DFT results

* Ta3N5 (amorphous), one He atom, at one cell's bottleneck, in a ring of 4 Ta and 4 N atoms, centred 1.82 Å from the nearest atom of the undisturbed glass, closest contact He to N 2.04 Å, at the transition state: r2SCAN+rVV10 (remark: a learned potential made the glass) Bader charge of He -0.06 e, largest displacement of an atom of the glass 0.23 Å, strain energy of the glass 0.33 eV
* GeSe2 (amorphous), one He atom, static, min.-energy site, 1 cell, d(center–nearest atom) = 3.45 Å in pristine glass, min. contact d(He···Se) = 3.47 Å: r2SCAN+rVV10 (remark: a learned potential made the glass) Bader charge of He -0.02 e, largest displacement of an atom of the glass 0.05 Å, strain energy of the glass 0.00 eV